Q: What does CCSD(T)//ωB97X-D3(BJ) give for the gas-phase dissociation Mg(allyl)2 → Mg(allyl) + allyl (remark: not checked against measurements)?
A: The BDE(0 K) is 2.23 eV.

Task: estimate the PBE0-D3(BJ)//ωB97X-D3(BJ) result for the gas-phase dissociation BMe(OtBu) → BMe + OtBu (remark: not checked against measurements).
Answer: BDE(0 K) 4.89 eV

Q: What does ωB97M-V//ωB97X-D3(BJ) give for the vapor-phase elimination of atomic H from MoH4 to give MoH3 (remark: not checked against measurements)?
A: The BDE(0 K) is 2.45 eV.

Q: What does r2SCAN-D4//ωB97X-D3(BJ) give for the vapor-phase elimination of atomic F from AsF2 to give AsF (remark: not checked against measurements)?
A: The BDE(0 K) is 4.60 eV.

Task: estimate the B2GP-PLYP-D3(BJ)//ωB97X-D3(BJ) result for the gas-phase dissociation Ga(NMe2) → Ga + NMe2 (remark: not checked against measurements).
Answer: BDE(0 K) 3.20 eV

Task: estimate the PBE0-D3(BJ)//ωB97X-D3(BJ) result for the gas-phase dissociation Mo(NtBu)Cl → MoCl + NtBu (remark: not checked against measurements).
Answer: BDE(0 K) 4.49 eV

Q: What does ωB97M-V//ωB97X-D3(BJ) give for the gas-phase dissociation ScCl2I → ScCl2 + I (remark: not checked against measurements; unsure, as CCSD(T) disagrees)?
A: The BDE(0 K) is 3.51 eV.

Task: estimate the r2SCAN-D4//ωB97X-D3(BJ) result for the gas-phase dissociation AlCl3(NHMe2) → AlCl2(NHMe2) + Cl (remark: not checked against measurements).
Answer: BDE(0 K) 5.29 eV

Q: What does CCSD(T)//ωB97X-D3(BJ) give for the vapor-phase elimination of atomic F from PF5 to give PF4 (remark: not checked against measurements)?
A: The BDE(0 K) is 5.69 eV.

Task: estimate the ωB97M-V//ωB97X-D3(BJ) result for W(CO)4(OH2)(g) dissociating to W(CO)3(OH2)(g) and CO(g) (remark: not checked against measurements).
Answer: BDE(0 K) 1.77 eV

Task: estimate the r2SCAN-D4//ωB97X-D3(BJ) result for the gas-phase dissociation InMe3(thf) → InMe3 + THF (thf: tetrahydrofuran) (remark: not checked against measurements).
Answer: BDE(0 K) 0.59 eV

Q: What does B2GP-PLYP-D3(BJ)//ωB97X-D3(BJ) give for the vapor-phase elimination of atomic Cl from B(SiCl3)Cl2 to give B(SiCl3)Cl (remark: not checked against measurements)?
A: The BDE(0 K) is 5.02 eV.

Q: What does ωB97M-V//ωB97X-D3(BJ) give for AlH2(OSiH3)(g) dissociating to AlH2(g) and SiH3O(g) (remark: not checked against measurements)?
A: The BDE(0 K) is 5.85 eV.

Task: estimate the CCSD(T)//ωB97X-D3(BJ) result for the gas-phase dissociation Mg(OH)(OMe) → Mg(OH) + OCH3 (remark: not checked against measurements).
Answer: BDE(0 K) 4.17 eV

Q: What does CCSD(T)//ωB97X-D3(BJ) give for the gas-phase dissociation TiClI → TiCl + I (remark: not checked against measurements)?
A: The BDE(0 K) is 3.69 eV.

Q: What does r2SCAN-D4//ωB97X-D3(BJ) give for the gas-phase atomization of ReS to Re + S (remark: not checked against measurements; a ground state's spin is unsure)?
A: The BDE(0 K) is 4.53 eV.

Q: What does B2GP-PLYP-D3(BJ)//ωB97X-D3(BJ) give for the gas-phase dissociation BH3(SMe2) → BH2(SMe2) + H (remark: not checked against measurements)?
A: The BDE(0 K) is 3.94 eV.

Q: What does PBE0-D3(BJ)//ωB97X-D3(BJ) give for the gas-phase dissociation InCl2(StBu) → InCl(StBu) + Cl (remark: not checked against measurements)?
A: The BDE(0 K) is 3.75 eV.

Q: What does CCSD(T)//ωB97X-D3(BJ) give for the gas-phase dissociation In(OH2) → In + H2O (remark: not checked against measurements)?
A: The BDE(0 K) is 0.10 eV.

Task: estimate the r2SCAN-D4//ωB97X-D3(BJ) result for the gas-phase dissociation GeF4(OH2) → GeF4 + H2O (remark: not checked against measurements).
Answer: BDE(0 K) 0.35 eV

Q: What does B2GP-PLYP-D3(BJ)//ωB97X-D3(BJ) give for the gas-phase dissociation CoCl2(NHMe2) → CoCl(NHMe2) + Cl (remark: not checked against measurements; spin-contaminated)?
A: The BDE(0 K) is 3.52 eV.

Q: What does B2GP-PLYP-D3(BJ)//ωB97X-D3(BJ) give for the gas-phase dissociation SiH3(NHMe) → SiH2(NHMe) + H (remark: not checked against measurements)?
A: The BDE(0 K) is 3.73 eV.

Task: estimate the PBE0-D3(BJ)//ωB97X-D3(BJ) result for the gas-phase dissociation SiMe3(NMe2) → SiMe2(NMe2) + CH3 (remark: not checked against measurements).
Answer: BDE(0 K) 3.70 eV

Q: What does ωB97M-V//ωB97X-D3(BJ) give for the gas-phase atomization of BiCl to Bi + Cl (remark: not checked against measurements)?
A: The BDE(0 K) is 3.13 eV.

Q: What does r2SCAN-D4//ωB97X-D3(BJ) give for the gas-phase dissociation LaHEt2 → LaHEt + C2H5 (remark: not checked against measurements)?
A: The BDE(0 K) is 2.46 eV.

Q: What does B2GP-PLYP-D3(BJ)//ωB97X-D3(BJ) give for the vapor-phase elimination of atomic O from MoOCl(NH2) to give MoCl(NH2) (remark: not checked against measurements; a ground state's spin is unsure)?
A: The BDE(0 K) is 6.72 eV.

Task: estimate the ωB97M-V//ωB97X-D3(BJ) result for vapor-phase Ir(CO) splitting into one iridium atom and CO (remark: not checked against measurements).
Answer: BDE(0 K) 2.48 eV

Q: What does CCSD(T)//ωB97X-D3(BJ) give for the gas-phase dissociation SiMeCl3 → SiMeCl2 + Cl (remark: not checked against measurements)?
A: The BDE(0 K) is 4.80 eV.

Q: What does ωB97M-V//ωB97X-D3(BJ) give for the vapor-phase elimination of atomic H from IrH2 to give IrH (remark: not checked against measurements)?
A: The BDE(0 K) is 3.02 eV.

Q: What does ωB97M-V//ωB97X-D3(BJ) give for the gas-phase dissociation Hf(MeCp)(NMe2) → Hf(NMe2) + MeCp (remark: not checked against measurements; a ground state's spin is unsure; spin-contaminated)?
A: The BDE(0 K) is 4.13 eV.

Task: estimate the PBE0-D3(BJ)//ωB97X-D3(BJ) result for the vapor-phase elimination of atomic H from CoH(CO)4 to give Co(CO)4 (remark: not checked against measurements; the double hybrid and the other functionals disagree).
Answer: BDE(0 K) 2.43 eV

Task: estimate the PBE0-D3(BJ)//ωB97X-D3(BJ) result for the gas-phase dissociation SnH2(NH3) → SnH2 + NH3 (remark: not checked against measurements).
Answer: BDE(0 K) 0.84 eV